DFT results

MgGeN₂ (space group R3m, No. 160) | PBEsol on HSE06 bands + SOC | orientation-averaged electron mobility at 300 K 882.8 cm² V⁻¹ s⁻¹ | electron mobility (⊥ c, 300 K) 983.2 cm² V⁻¹ s⁻¹ | μn (∥ c, T = 300 K) 681.9 cm² V⁻¹ s⁻¹ | directionally averaged electron mobility in the plane of the applied strain at T = 300 K 983.2 cm² V⁻¹ s⁻¹ | out-of-plane electron mobility at 300 K under in-plane strain 681.9 cm² V⁻¹ s⁻¹
Al₂InN₃ (space group P3m1, No. 156), -3% biaxial strain in the (0001) plane | PBEsol on HSE06 bands + SOC | orientation-averaged electron mobility at 300 K 567.1 cm² V⁻¹ s⁻¹ | directionally averaged electron mobility in the plane of the applied strain at T = 300 K 459.7 cm² V⁻¹ s⁻¹ | out-of-plane electron mobility at 300 K under in-plane strain 781.9 cm² V⁻¹ s⁻¹ | one-third of the trace of the hole mobility tensor at 300 K 21.98 cm² V⁻¹ s⁻¹ | mean mobility of holes parallel to the strained plane at 300 K 32.85 cm² V⁻¹ s⁻¹ | hole mobility perpendicular to the strained plane at 300 K 0.225 cm² V⁻¹ s⁻¹